DFT results

Ag11AlTcO4(PO4)3 in P1, No. 1; HSE06; computed bandgap energy 1.69 eV
Ta4PtZn2 in Cmmm, (111) surface; r2SCAN; E_vac − EF 4.09 eV
Sr5LaAlHf3Ge2O18 (11-20) in P3, No. 143; band alignment (HSE06, as a correction to r2SCAN); conduction-band discontinuity ΔEC with respect to GaN (HSE06 hybrid functional) 2.18 eV; hole barrier height Φh from GaN (HSE06) 1.03 eV; minimum carrier injection barrier from GaN at the lowest-energy surface in HSE06 1.03 eV
Ni8Pt in I4/mmm, No. 139; r2SCAN; enthalpy of formation -0.03 eV/atom